First-principles data

crystal & symmetry & functional & result \\
\hline
hafnium selenide (Hf$_3$Se$_2$) & I4/mmm, #139 & DFT-r2SCAN & ħω_p,a 4.3 eV; c-axis plasma frequency 1.1 eV \\
La$_8$As$_4$PS$_3$ & R$\bar{3}$m, #166 & DFT-r2SCAN & unscreened plasma energy ħω_pl 3.8 eV; r.m.s. band velocity at the Fermi level 0.69 ×10⁶ m/s; logarithmic average phonon frequency ω$_{log}$ 17 meV; Allen–Dynes root-mean-square phonon frequency ω$_2$ 19 meV; λ⟨ω²⟩ 84 meV²; λ-weighted median phonon energy 16 meV \\
V4AlC3 MAX phase & P63/mmc & DFT-r2SCAN & unscreened plasma energy ħω_pl 2.5 eV; r.m.s. band velocity at the Fermi level 0.26 ×10⁶ m/s; Fermi-level density of states g(E$_F$) summed over spin 0.38 per eV per atom; EPC constant λ 0.23; transport e-ph coupling strength (λ$_{tr}$) 0.25; phonon energy at which the cumulative transport electron-phonon coupling reaches half its total 34 meV \\
titanium aluminum carbide (Ti$_8$AlC$_4$) & I4/m, #87 & DFT-r2SCAN & ħω_p,a 2.0 eV; c-axis plasma frequency 3.7 eV \\
vanadium gallium carbide (V$_3$GaC) & Cmcm, #63 & DFT-r2SCAN & unscreened plasma energy ħω_pl 2.7 eV; r.m.s. band velocity at the Fermi level 0.25 ×10⁶ m/s; logarithmic average phonon frequency ω$_{log}$ 22 meV; Allen–Dynes root-mean-square phonon frequency ω$_2$ 30 meV; λ⟨ω²⟩ 450 meV²; λ-weighted median phonon energy 24 meV \\
TaW intermetallic & Fd$\bar{3}$m, #227 & PBEsol + SOC & unscreened plasma energy ħω_pl 7.8 eV; r.m.s. band velocity at the Fermi level 0.70 ×10⁶ m/s; Fermi-level density of states g(E$_F$) summed over spin 0.80 per eV per atom; EPC constant λ 0.36; transport e-ph coupling strength (λ$_{tr}$) 0.37; phonon energy at which the cumulative transport electron-phonon coupling reaches half its total 19 meV \\
SrCu$_2$Sn$_2$ intermetallic & C2/m, #12 & PBEsol + SOC & unscreened plasma energy ħω_pl 4.9 eV; r.m.s. band velocity at the Fermi level 0.72 ×10⁶ m/s; logarithmic average phonon frequency ω$_{log}$ 11 meV; Allen–Dynes root-mean-square phonon frequency ω$_2$ 13 meV; λ⟨ω²⟩ 60 meV²; λ-weighted median phonon energy 11 meV \\
Ti2GaC MAX phase & P63/mmc & DFT-r2SCAN & unscreened plasma energy ħω_pl 3.9 eV; r.m.s. band velocity at the Fermi level 0.49 ×10⁶ m/s; logarithmic average phonon frequency ω$_{log}$ 27 meV; Allen–Dynes root-mean-square phonon frequency ω$_2$ 39 meV; λ⟨ω²⟩ 280 meV²; λ-weighted median phonon energy 32 meV \\
Ba$_2$PdPtIn$_4$ intermetallic & Amm2, #38 & DFT-r2SCAN & unscreened plasma energy ħω_pl 3.7 eV; r.m.s. band velocity at the Fermi level 0.60 ×10⁶ m/s; Fermi-level density of states g(E$_F$) summed over spin 0.40 per eV per atom; EPC constant λ 0.36; transport e-ph coupling strength (λ$_{tr}$) 0.36; phonon energy at which the cumulative transport electron-phonon coupling reaches half its total 8.9 meV \\
Zr$_6$GaBi$_2$ intermetallic & P$\bar{6}$2m, #189 & PBEsol + SOC & ħω_p,a 1.4 eV; c-axis plasma frequency 2.9 eV \\
ScAu$_4$ intermetallic & I4/m, #87 & DFT-r2SCAN & unscreened plasma energy ħω_pl 4.7 eV; r.m.s. band velocity at the Fermi level 0.72 ×10⁶ m/s; Fermi-level density of states g(E$_F$) summed over spin 0.29 per eV per atom; EPC constant λ 0.21; transport e-ph coupling strength (λ$_{tr}$) 0.22; phonon energy at which the cumulative transport electron-phonon coupling reaches half its total 9.2 meV \\
shandite-type Ni$_3$Sn$_2$S$_2$ & - & DFT-r2SCAN & ħω_p,a 3.7 eV; c-axis plasma frequency 2.4 eV \\
NbAu$_2$ intermetallic & P6/mmm, #191 & PBEsol + SOC & unscreened plasma energy ħω_pl 4.7 eV; r.m.s. band velocity at the Fermi level 0.70 ×10⁶ m/s; Fermi-level density of states g(E$_F$) summed over spin 0.29 per eV per atom; EPC constant λ 0.21; transport e-ph coupling strength (λ$_{tr}$) 0.28; phonon energy at which the cumulative transport electron-phonon coupling reaches half its total 19 meV \\
Cu$_7$Ag intermetallic & P4/mmm, #123 & DFT-r2SCAN & unscreened plasma energy ħω_pl 8.7 eV; r.m.s. band velocity at the Fermi level 1.12 ×10⁶ m/s; logarithmic average phonon frequency ω$_{log}$ 17 meV; Allen–Dynes root-mean-square phonon frequency ω$_2$ 19 meV; λ⟨ω²⟩ 51 meV²; λ-weighted median phonon energy 18 meV \\
Sc$_4$Se$_3$S & Cmmm, #65 & DFT-r2SCAN & ħω_p,a 2.9 eV; b-axis plasma energy 3.4 eV; c-axis plasma frequency 4.3 eV \\
Pd8In2S & P4/mmm & DFT-r2SCAN & unscreened plasma energy ħω_pl 3.0 eV; r.m.s. band velocity at the Fermi level 0.43 ×10⁶ m/s; Fermi-level density of states g(E$_F$) summed over spin 0.31 per eV per atom; EPC constant λ 0.23; transport e-ph coupling strength (λ$_{tr}$) 0.23; phonon energy at which the cumulative transport electron-phonon coupling reaches half its total 14 meV \\